PBE+D3(BJ) predicts that Hf₂Zr₂SnS₁₀ (P3̄m1, #164) (-0.75% biaxial strain in the (0001) plane) has a mean electron mass of 0.57 m_e.

PBE+D3(BJ) gives BiSb₃S₃Te₃ (R3m, #160) a mean electron mass of 0.19 m_e.